| Crystal | Space group | System | Method | Remark | Result |
|---|---|---|---|---|---|
| PdCoMnV | Pmmm, No. 47 | - | DFT-LDA | doubtful | bulk modulus 242 GPa |
| CuRu4 | Immm, No. 71 | under biaxial strain of +1.2% in the (001) plane | r²SCAN | - | longest distance from Ru to its first shell of neighbours 2.737 Å; strain normal to the (001) plane -0.869 % |
| CoBa2PO6 | Fm-3m, No. 225 | opposite spins on successive (001) layers | r²SCAN | doubtful: the reference from which the result counts may be unsound | energy relative to the ferromagnetic start -551.9 meV per Co atom |
| InSc2YN | P4/mmm, No. 123 | - | r2SCAN+rVV10 | - | density of states within about 0.2 eV of the Fermi level 0.473 states/eV per atom |